When an In atom (with a share of the trapped electrons; neighbours O at 2.10, 2.24 and 2.25 Å; nearest metal Zn at 3.02 Å; 3.65 Å from the defect) at interstitial H (charge -1; as a hydroxyl; nearest metals Zn at 2.2 Å, Zn at 2.3 Å, In at 2.5 Å, In at 2.6 Å and In at 2.7 Å) in a-InGaZnO4 (cooling rate 270 K/ps) is calculated with HSE06 ΔSCF on r²SCAN geometries (remark: not checked against measurements; a learned potential made the glass; metals trap two of the electrons, and in HSE06 such forms are almost never as stable as charge +1; includes a lasting rearrangement of the glass; without the cell's charged background, about 0.2 eV higher per unit of positive charge), the core-level In 3d binding-energy shift (relative to its element's mean in the defect-free film) is -0.41 eV.